HfTiSe₂Te₂ in P2/m, #10, -1% uniaxial strain along [010] | HSE06+D3(BJ) | atomic volume: 24.2 Å³/atom
ZrTaN2 in P-3m1 | optB88-vdW | atomic volume: 11.7 Å³/atom